Simulation summary

Ni2IrZnB (space group P4/mmm) by r2SCAN -> interband ε_2 at 3 eV 9.7, interband ε_2 at 5 eV 8.5